First-principles data

- HfNbCr4 [F-43m]: MACE-MPA-0 (machine-learned potential) lowest optical phonon at the zone centre (negative if imaginary) 138.8 cm⁻¹
- NbWSiC3 [P3m1], biaxially strained by -1.6% in the (10-10) plane: PBEsol lowest optical phonon at the zone centre (negative if imaginary) 77.95 cm⁻¹
- CuMgPtSb [F-43m]: N12 lowest optical phonon at the zone centre (negative if imaginary) 74.92 cm⁻¹
- Ti2B [R-3m]: PBEsol lowest optical phonon at the zone centre (negative if imaginary) 258.6 cm⁻¹
- Al5P2As2Bi [R3m]: r²SCAN lowest optical phonon at the zone centre (negative if imaginary) 38.37 cm⁻¹
- Pt2Ge [P63/mmc]: HSE06 lowest optical phonon at the zone centre (negative if imaginary) -118.1 cm⁻¹
- VAu [Pmma], lattice parameters set to VPt values: r²SCAN lowest optical phonon at the zone centre (negative if imaginary) 88.74 cm⁻¹
- Ag2CdGeS3Se [Cm]: HSE06 lowest optical phonon at the zone centre (negative if imaginary) 39.17 cm⁻¹
- CaIrGa3 [I4mm]: PBEsol lowest optical phonon at the zone centre (negative if imaginary) 78.17 cm⁻¹, resistivity from phonons at 300 K (in the basal plane) 24.31 μΩ cm, resistivity from phonons at 300 K (along c) 33.39 μΩ cm, electron-phonon coupling constant λ 0.757, electrons' mean free path at 300 K 4.730 nm
- Cd4SSe2Te [R3m]: r²SCAN lowest optical phonon at the zone centre (negative if imaginary) 24.75 cm⁻¹
- Ba2Au2Sn [Immm]: r²SCAN lowest optical phonon at the zone centre (negative if imaginary) 52.43 cm⁻¹
- Fe2As2O7 [C2/m], lattice parameters set to Fe2P2O7 values: PET-OMat-S (machine-learned potential) (remark: doubtful: it relaxed to a cell whose proportions differ from the given one's by over 8%) lowest optical phonon at the zone centre (negative if imaginary) -129.4 cm⁻¹
- AcF2I [P-3m1], -2.4% uniaxial strain along [1-100]: r2SCAN+D3(BJ) lowest optical phonon at the zone centre (negative if imaginary) 33.74 cm⁻¹
- orthorhombic WSnO4, biaxially strained by +1% in the (001) plane: r²SCAN lowest optical phonon at the zone centre (negative if imaginary) -28.76 cm⁻¹
- alpha-lead monoxide, +1.6% [100] uniaxial strain: r2SCAN+rVV10 lowest optical phonon at the zone centre (negative if imaginary) 85.89 cm⁻¹
- PbGe9Si2 [P3m1]: r²SCAN lowest optical phonon at the zone centre (negative if imaginary) 28.43 cm⁻¹